DFT results

crystal  symmetry  case  theory  result  measured
Co2NbAl  No. 139  (1 1 6) facet  r2SCAN  surface energy 2.72 J/m²  -
BaBiInS4  No. 62  -  r2SCAN+rVV10  volume 25.2 Å³ per atom  -
La4NiAl  No. 216  (2 1 1) facet  r2SCAN  surface energy 0.89 J/m²  -
low-pressure magnesium boron nitride  -  -  r2SCAN+U, scaled to measurement  energy of Mn²⁺'s emission from r2SCAN+U 2.24 eV  -
Ba2SrGe2O7  I4/mmm  -  r2SCAN  density 6.50 g/cm³; energy above competing phases 141 meV/atom; cohesive energy 5.30 eV/atom  -
MgIn10Se8S8  No. 166  -  r2SCAN+rVV10  volume 24.5 Å³ per atom  -
Ba2SiS3F2  Pnma  (001) surface  r2SCAN+rVV10  surface energy 0.55 J/m²  -
orthorhombic germanium monosulfide  No. 62  -  HSE06  calculated band gap 1.71 eV  band gap = 1.6 eV